Calculated properties

CH3C(C)CHC(C)CH3 adsorbed on Ru(0001) precovered with 2.0 CN per nm², 1.02 nm² cell | optB88-vdW//rev-vdW-DF2 (remark: the same calculation in rev-vdW-DF2 missed its lab check on clean surfaces) | formation energy w.r.t. CH₄(g) + H₂(g) 4.80 eV | E_ads − E_ads(clean surface), positive if weaker 0.01 eV